H-transfer step from adsorbed CH2C(O)CHC(CH)O to the Mo(111) surface, CH2C(O)CHC(CH)O* → CH2C(O)CHC(C)O* + H*
functional: harmonic transition-state theory on RPBE//rev-vdW-DF2
log10(kf/s⁻¹) at 200 °C: 8.3
log10(kf/s⁻¹) at 300 °C: 9.1
log10(kf/s⁻¹) at 400 °C: 9.7
log10 of the reverse rate constant in s⁻¹ at 300 °C, per site at unit coverages: 3.4

the reaction RhH(PF3)3* → Rh(PF3)3* + H* on Rh(111)
functional: harmonic transition-state theory on RPBE//rev-vdW-DF2
log10(kf/s⁻¹) at 200 °C: 12.9
log10(kf/s⁻¹) at 300 °C: 12.9
log10(kf/s⁻¹) at 400 °C: 12.9